DFT results

SiCH2Br2 [Ama2]
functional: r2SCAN
r2SCAN electronic dielectric constant: 3.02

orthorhombic TlF [Pbcm]
functional: r2SCAN
r2SCAN electronic dielectric constant: 4.45

monoclinic Be$_2$In$_2$Te$_5$ [C2]
functional: r2SCAN
r2SCAN electronic dielectric constant: 8.44

rhombohedral AgNO$_3$ [R3c]
functional: r2SCAN
r2SCAN electronic dielectric constant: 3.53

orthorhombic CsSn$_2$Br$_5$ [Ima2]
functional: r2SCAN
r2SCAN electronic dielectric constant: 4.41

hexagonal Cs$_2$HfCl$_6$ [P6$_3$mc]
functional: r2SCAN
r2SCAN electronic dielectric constant: 2.82

beta-CsBiS$_2$
functional: r2SCAN
r2SCAN electronic dielectric constant: 5.38

orthorhombic YGaGeO$_5$ [Pbam]
functional: r2SCAN
r2SCAN electronic dielectric constant: 3.88

monoclinic LuSc(BO$_3$)$_2$ [P2/c]
functional: r2SCAN
r2SCAN electronic dielectric constant: 3.45

ZrO2 [Pnma]
functional: r2SCAN
r2SCAN electronic dielectric constant: 4.69
experiment: ZrO2 (tetragonal, P42/nmc): electronic permittivity 4.9 (orientation average)

orthorhombic Ba$_3$I$_5$Cl [Amm2]
functional: r2SCAN
r2SCAN electronic dielectric constant: 4.00

InSiTe3 [R-3]
functional: r2SCAN
r2SCAN electronic dielectric constant: 11.82

rhombohedral CaMgTi$_2$O$_6$ [R$\bar{3}$]
functional: r2SCAN
r2SCAN electronic dielectric constant: 4.39

rhombohedral BaHf(BO$_3$)$_2$ [R$\bar{3}$]
functional: r2SCAN
r2SCAN electronic dielectric constant: 3.19

NaAlSeS [Pna21]
functional: r2SCAN
r2SCAN electronic dielectric constant: 3.94

rhombohedral TlInCl$_2$ [R$\bar{3}$m]
functional: r2SCAN
r2SCAN electronic dielectric constant: 4.75

rhombohedral SnF$_3$ [R$\bar{3}$]
functional: r2SCAN
r2SCAN electronic dielectric constant: 2.62

orthorhombic PbICl [Pnma]
functional: r2SCAN
r2SCAN electronic dielectric constant: 6.62

trigonal SrMgAsH [P3m1]
functional: r2SCAN
r2SCAN electronic dielectric constant: 6.91

CuAl4Sb3Te2 [I-4m2]
functional: r2SCAN
r2SCAN electronic dielectric constant: 9.62

PbFCl-type CaBrF [P4/nmm]
functional: r2SCAN
r2SCAN electronic dielectric constant: 3.12

KCd(CO3)F [P-6m2]
functional: r2SCAN
r2SCAN electronic dielectric constant: 2.63

scheelite-type HfSiO$_4$ [I4$_1$/a]
functional: r2SCAN
r2SCAN electronic dielectric constant: 4.02
experiment: HfSiO4 (phase not stated): electronic permittivity 3.8

orthorhombic LiBiO$_2$ [Ibam]
functional: r2SCAN
r2SCAN electronic dielectric constant: 4.88

trigonal Ca$_2$PbBr$_6$ [P$\bar{3}$1m]
functional: r2SCAN
r2SCAN electronic dielectric constant: 3.62

rhombohedral SrCdSn$_2$O$_6$ [R3]
functional: r2SCAN
r2SCAN electronic dielectric constant: 4.28

orthorhombic CaTaO$_2$N [Cmc2$_1$]
functional: r2SCAN
r2SCAN electronic dielectric constant: 5.69

tetragonal BiOCl
functional: r2SCAN
r2SCAN electronic dielectric constant: 5.54

SrTeO3 [P1]
functional: r2SCAN
r2SCAN electronic dielectric constant: 3.50

Cd2SiO4 [I-42m]
functional: r2SCAN
r2SCAN electronic dielectric constant: 3.12

tetragonal KBaTaO$_4$ [I4mm]
functional: r2SCAN
r2SCAN electronic dielectric constant: 3.97

calcite-type AlBO$_3$
functional: r2SCAN
r2SCAN electronic dielectric constant: 3.04